Crystal, Space group, System, Method, Volume [Å³/atom]
hexagonal MgPtGa, P63/mmc, -, revTPSS, 16
monoclinic NaLiTi2S4, P2/m, "m/n superlattice, m = 1, n = 1", r2SCAN+rVV10, 17